Calculated properties

Ag2ICl (R-3m); r²SCAN+rVV10; volumetric mass density: 6.47 g/cm3; formation energy with respect to competing phases: 24 meV per atom; cohesive energy (E_coh): 2.72 eV per atom
PdNa₂P₂ (P2₁/c); r²SCAN+rVV10; formation energy: -0.57 eV per atom
Ga₆Fe₆Nb (P6/mmm); DFT (r2SCAN); net magnetic moment μ: 0.00 Bohr magnetons per atom
RhTi₃N (Cmcm); DFT (PBEsol); formation energy: -1.17 eV per atom